DFT results

* Ni₁₈SiSb₁₇ (space group #189): r²SCAN shear modulus of elasticity 57 GPa, E 148 GPa
* Sr₂Cu(AsO₄)₂ (space group #12): r²SCAN+U ρ_calc 4.29 g/cc, energy relative to competing phases 3 meV/atom
* LiV3Cu3 (space group Cmmm), (010) surface: RPBE ΔE_O (RPBE) -0.16 eV, CO adsorption energy (RPBE) -0.94 eV, RPBE adsorption energy difference ΔE_O − ΔE_CO 0.78 eV
* Ca9Zn(AsO4)6(O2) (space group P1): r²SCAN+rVV10 formation enthalpy -2.4 eV/atom